MoC (P-6m2, #187), vacancy-mediated copper diffusion, on C's site, paired with a vacancy of C, rich limits set by the pure elements or spontaneous vacancies, ignoring other compounds by PBEsol on r2SCAN geometries (remark: the same calculation in r2SCAN missed its lab check; diffusion in real samples may be far faster) => Mo-rich activation energy for diffusion via equilibrium vacancies 3.20 eV, C-rich activation energy for diffusion via equilibrium vacancies 3.65 eV
hydrogen incorporated interstitially at the coincidence phase boundary between (110)-oriented NiAl and (0001)-oriented ruthenium, one solute atom per 0.93 nm², matched at 8:15 surface cells, rotated by 30°, Ru strained by -0.2% and -2.2% by r²SCAN (remark: this method missed its lab check; an idealized interface, with no sites tried inside the Ru; the conductor would break within itself first) => Rice-Wang change in cleavage work per impurity atom (negative when embrittling), impurity left on the Ru side of the cleaved interface -0.76 eV, work of separation with solute minus that without, per area (solute on the Ru side of the fracture) -0.13 J/m^2
low-density non-crystalline InGaZnO4 (mass density 5.53 g/cm³), Ga atom (bonded to 3 O and 1 H; to 4 O without the defect; 1.67 Å from the defect) at an O vacancy holding one H (charge +1; as H on metal; the missing O was bonded to 1 Ga and 2 Zn; nearest metals Ga at 1.7 Å, Zn at 2.0 Å, Ga at 3.0 Å, Zn at 3.1 Å and Ga at 3.7 Å) by HSE06 on r2SCAN geometries (remark: such values missed their lab check; a learned potential made the glass; the sign means little, as η is near 1) => ⁷¹Ga NMR quadrupolar coupling parameter C_Q 15.1 MHz
rock-salt TaC, Vac_C-mediated O_C diffusion, path: the lowest for long-range travel by r²SCAN (remark: not checked against measurements) => lowest eigenvalue of the saddle-point elastic dipole tensor relative to the orientation-averaged ground state (positive for lattice expansion) 2.6 eV, middle principal value of the elastic dipole difference between the transition state and the orientational average of the ground state, positive for expansion 12.3 eV, highest principal value of the activation elastic dipole tensor (saddle point minus orientation-averaged ground state, positive for expansion) 21.3 eV
substitutional Li on the Al site at the 180° domain wall lying in the (11-20) plane of wurtzite AlN, the armchair inversion boundary, charge -2, one defect per 107 Å² of wall by r2SCAN+rVV10 (remark: not checked against measurements; uncorrected for its images' field, which can attract the wall) => domain-wall binding energy of the defect (positive = bound) 0.120 eV, magnitude of the energy change of the defect from one domain to the other 0.000 eV
TS geometry for migration of atomic nitrogen into the RuAl(100) surface terminated by Al, 1.4 N atoms/nm², between its most stable site on the surface and that up to 2.15 Å deep by rev-vdW-DF2 => largest shift in a host atom's position 1.32 angstrom, host strain energy E_strain 2.27 eV
OH-terminated amorphous SiO2 (4.1 OH nm⁻²), Cl atom (in BCl2; bonded to B; one of 2 alike) of the adsorbed product of the step O-H* + BCl3 → O-BCl2* + HCl, coverage 0.69 per nm² by r2SCAN on r2SCAN+rVV10 geometries (remark: one small patch, and a learned potential made the glass; the surface is metastable, as it has a lower form; the product may have lower forms) => ground-state QTAIM charge of Cl -0.69 e, final-state Bader charge of Cl, including the core-hole charge 0.09 e, Bader electrons gained by the adsorbate upon core-hole creation (overestimates the charge transfer) 0.12, initial-state Cl 2p3/2 CLS range over like atoms (max − min) 0.33 eV
cubic BN, Mo_B center, charge +1, 2 unpaired electrons, no free-carrier scattering, 1e20 defects/cm³ by HSE06 (partly with r2SCAN force constants) + T-matrix and Boltzmann transport (remark: the same calculation in r2SCAN missed its lab check on dopants that give free carriers; the defect's scattering is probably a little low; leaves out scattering by the defect's spin or reorientation; from a small supercell, whose images affect the defect strongly) => 200 K lattice thermal conductivity 406 W/(m K), 400 K lattice thermal conductivity 314 W/(m K), 600 K lattice thermal conductivity 274 W/(m K)
reaction Cu(Me-amd)* + H* → Cu* + HMe-amd* on Al-terminated θ-CuAl2(001), HMe-amd: N,N'-dimethylacetamidine, Me-amd: N,N'-dimethylacetamidinate by harmonic transition-state theory on rev-vdW-DF2 (remark: this method missed its lab check on barriers; the surface itself rearranges; only an estimate, as no saddle converged) => log10 of the site-normalized forward rate constant in s⁻¹ at unit coverages, 200 °C 0.4, log10 of the site-normalized forward rate constant in s⁻¹ at unit coverages, 300 °C 2.5, log10 of the site-normalized forward rate constant in s⁻¹ at unit coverages, 400 °C 3.9, log10 of the reverse rate coefficient in s⁻¹ per surface site at 300 °C, for unit coverages of the reacting species 4.2
Si3N4 in non-crystalline form, reaction Si-N + HCl → Si-Cl + H-N of one molecule with one Si-N bond, at one 1.65 Å bond picked for a low transition state, with the attacked Si bonded to 4 N, and the leaving N to 3 Si at angles of 118° and 132° to the bond by r2SCAN+rVV10 (remark: this method missed its lab check on reaction energies; a learned potential made the glass; the molecule falls apart with no barrier; the attacked bond doesn't fully break) => reaction energy ΔE referenced to the isolated molecule and the bare glass, negative if favorable -0.06 eV
planar-constrained hexagonal h-AlN with 8.33% of the cations replaced by B, stress-free, one quasi-random Al44B4N48 cell by LDA (remark: not checked against measurements) => energy relative to the wurtzite phase 246.1 meV per formula unit
gaseous GaCl(OiPr)⁻, singlet, anion of: chloro(isopropoxo)gallium by ωB97X-D3(BJ) => d(Ga–Cl) 2.431 angstrom, d(Ga–O) 1.886 angstrom, Cl–Ga–O valence angle 98 degrees
NH* → H* + N* on F-precovered Rh(111) (13.9 F/nm²), 1.01 nm² cell by RPBE//rev-vdW-DF2 => ETS − EIS, with the adsorbed reactant as initial state 2.09 eV, TS energy shift, covered minus clean surface, gas-referenced 2.85 eV
zinc-blende InP (F-43m), interstitial P, charge +2, spin 1/2, about C3v symmetry, nucleus: In with 4 P at 2.53 to 2.75 Å, 5.04 Å from the atom with the most spin, mean of 3 alike by DD-PBE0 on HSE06 geometries (remark: this charge is never the stable one) => Voronoi spin population of the atom 0.006 electrons
gas-phase dissociative electron attachment e⁻ + C3F8 → n-C3F7⁻ + F, parent molecule: octafluoropropane by ωB97M-V//ωB97X-D3(BJ) (remark: not checked against measurements) => 0 K thermochemical threshold energy 3.29 eV
oxygen interstitial (O_i) in amorphous In2O3, at a site where it rests at charge 0 as a peroxide ion, with O bonded to In at 2.20 Å, In at 2.49 Å, In at 2.58 Å, In at 2.65 Å, and O bonded to In at 2.21 Å, In at 2.27 Å, In at 2.31 Å by HISS (remark: a learned potential made the glass; not checked against measurements, and a related check on crystals missed; a single hole may be bound too weakly; one site in one model) => effective electron correlation energy (U) -1.02 eV
adsorbed AlH(CH3)2F on Al/Rh-terminated RhAl(110) by rev-vdW-DF2 (remark: this method missed its lab check; a pose with a barely broken bond is lower; some starts fell apart, so it may be short-lived) => formation energy relative to Al(s), CH4(g), HF(g) and H2(g) -1.92 eV
[MoOF3(OH)(H2O)]⁻ anion in water, distorted octahedral, doublet by B3LYP-D4/C-PCM with no outer waters => shortest bond distance d(Mo–F) 1.957 angstrom, largest molybdenum–fluorine bond distance 1.975 angstrom, d(Mo–O_oxo) 1.684 angstrom, Mo–OH bond length 1.955 angstrom, Mo–O(H2O) bond length 2.465 angstrom
bare Ru(0001) surface, surface Ru atom (bonded to 9 Ru, and to O and Ru of the adsorbate; 0.1 Å above the adsorbate-free surface's top heavy atom) beside the adsorbed product of the step RuO4 → RuO3* + O*, coverage 0.99 per nm² by r2SCAN ΔSCF on r2SCAN+rVV10 geometries (remark: its lab check passed, but had no case like this; the product may have lower forms) => Ru 3d5/2 XPS peak position on a Fermi-referenced binding-energy scale calibrated with one measured line 280.15 eV, binding energy offset of the ruthenium 3d5/2 photoemission peak from the substrate's own peak 0.16 eV, ΔBE_initial(Ru 3d5/2) vs. substrate peak 0.17 eV, Ru 3d5/2 XPS shift due to final-state effects, measured from the substrate's own peak -0.01 eV
the gas-phase dissociative ionization e⁻ + SnH3(vinyl) → SnH3⁺ + C2H3 + 2 e⁻ by PBE0-D3(BJ)//ωB97X-D3(BJ) (remark: not checked against measurements) => 0 K thermochemical threshold energy 10.75 eV
amorphous mixed oxide of indium, gallium and zinc in the atomic proportions 5:1:6, O atom (bonded to 2 In and 2 Zn; to 2 In and 3 Zn without the defect; 2.82 Å from the defect) at an O vacancy (charge +2; the missing O was bonded to 2 In and 2 Zn; nearest metals Zn at 1.9 Å, In at 2.2 Å, In at 2.3 Å, Zn at 2.6 Å and Ga at 3.2 Å) by HSE06 on r2SCAN geometries (remark: such values missed their lab check; a learned potential made the glass) => electric quadrupole coupling constant C_Q of the O-17 nucleus 1.95 MHz
diamond cubic Si, Sb_Si-Vac_Si pair, charge -1, atom: Si with 3 Si at 2.34 to 2.39 Å and 1 Sb at 2.83 Å, 2.3 Å from the defect by HSE06 ΔSCF on r2SCAN geometries (remark: such values missed their lab check; the ground state's spin is unsure; one k-point can split like atoms by about 0.3 eV; the frozen core may make Si's shifts 10 to 20% too large) => Si 2p core-electron binding energy shift (ΔCEBE) relative to the pristine lattice -0.73 eV
gas-phase dissociative ionization e⁻ + BMe3(PH3) → BMe3⁺ + PH3 + 2 e⁻ by B2GP-PLYP-D3(BJ)//ωB97X-D3(BJ) (remark: not checked against measurements) => 0 K thermochemical threshold energy 9.86 eV
Ir (Fm-3m, #225), freestanding nanowire (growth direction [110], diameter 0.97 nm), 14 atoms per repeat by RPBE on rescaled r2SCAN geometries (remark: not checked against measurements) => per-atom excess energy E_exc vs. bulk (0 K) 0.948 eV per atom, effective surface energy γ_eff at 0 K (excess energy per nominal area) 2.52 J/m^2